DFT results

the KLiO(110) surface [Cmce] (film thickness 12.8 Å) was studied in MACE-MPA-0+D3(BJ) (machine-learned potential), where its surface energy γ equals 0.67 J/m2.